Simulation summary

| compound | space group | system | experiment | functional | remark | result |
|---|---|---|---|---|---|---|
| MoTe₄W | - | two-dimensional structure | - | rSCAN | doubtful: it includes the strain energy of another functional's geometry | formation energy from the elements -0.21 eV per atom |
| IrTe₂ (iridium ditelluride) | P-3m1 | (11-20) facet, 9.8-Å-thick slab | - | DFT-PBE | - | mean nearest-neighbor separation 2.604 Å; slab thickness between the outermost nuclei 8.274 Å; minimum distance between any two atoms 2.569 Å |
| Al₃In | I4/mmm | (100) facet, 10.5-Å-thick slab | - | DFT-PBEsol | - | surface energy 0.77 J/m^2 |
| L12-ordered CoPd₃ | - | - | - | EAM (force field) | - | volume 14.0 Å3/atom |
| CsFLaN | R3m | (11-20) facet, 5.8-Å-thick slab | - | PBE0@PBE | - | conduction band minimum below the vacuum level 0.80 eV |
| HfO₆Sr₂Zr | I4/m | - | - | DFT-PBE | - | formation energy from the elements -3.36 eV per atom |
| PVZr | Pnma | (100) facet, 9.8-Å-thick slab | - | DFT-PBE | - | D(E) averaged from about 0.2 eV below to about 0.2 eV above EF 0.683 states/eV per atom |
| tetragonal LaC2 | I4/mmm | - | formation enthalpy -17 kcal/mol (298 K) | DFT-r2SCAN | doubtful: it includes the strain energy of another functional's geometry | formation energy from the elements -0.41 eV per atom |
| Li8Se3SO16 | P1 | - | - | DFT-PBEsol | - | conduction-band effective mass 0.88 m0 |
| Sn3H | - | sheet, with F for the outermost H | - | HSE06+D3(BJ) | - | calculated band gap Eg 0.00 eV |
| Al₂InN₅Sc₂ | Cm | - | - | DFT-PBE | - | calculated band gap Eg 1.66 eV |
| HfN₂Zr | P2/m | - | - | DFT-PBEsol | - | D(E) averaged from about 0.4 eV below to about 0.4 eV above EF 0.300 states/eV per atom |